Computed values

| Crystal | Space group | Theory | Density of states within about 0.4 eV of the Fermi level [states/eV per atom] | Spin polarisation near the Fermi level [%] | Largest spin moment on one atom [μB] |
|---|---|---|---|---|---|
| CrPd12Sn3 | P4/mmm | PBEsol | 0.653 | 34.37 | 2.830 |